Computed values

crystal, symmetry, method, C33 [GPa], C44 [GPa], isotropic Poisson ratio (VRH), aggregate compressional wave velocity VP [km s⁻¹], polycrystalline shear wave velocity [km s⁻¹], Debye temperature from elastic constants [K]
YZrB4, #191, PBEsol, 393.4, 213.1, 0.133, 9.170, 5.966, 878.9